Computed values

The oxygen vacancy complexed with hafnium on the silicon site (VO–HfSi) in α-quartz silica in P3$_2$21, trigonal (charge +1, spin 1/2, about C1 symmetry, nucleus: O with 2 Si at 1.60 to 1.62 Å, 3.84 Å from the atom with the most spin) was studied in HSE06 (remark: this charge is never the stable one), where its isotropic ¹⁷O hyperfine coupling a equals -2.92 MHz, its axial ¹⁷O hyperfine coupling b (A∥ = a + 2b) equals -0.71 MHz, its quadrupole coupling eQVzz/h of ¹⁷O equals -5.38 MHz, its field-gradient asymmetry η equals 0.21, its net spin on the atom (in its Voronoi cell) equals 0.004 electrons and its net p spin on the atom (in its PAW sphere) equals 0.003 electrons. Ti on Hf's site in monoclinic HfO2 in P21/c (charge -2, spin 1, about C1 symmetry, nucleus: O with 3 Hf at 2.09 to 2.21 Å and 1 Ti at 2.26 Å, 2.26 Å from the atom with the most spin) was studied in r2SCAN on HSE06 geometries (remark: in a test radical the isotropic part was over 25% off the all-electron value), where its isotropic ¹⁷O hyperfine coupling a equals -0.45 MHz and its axial ¹⁷O hyperfine coupling b (A∥ = a + 2b) equals -1.31 MHz.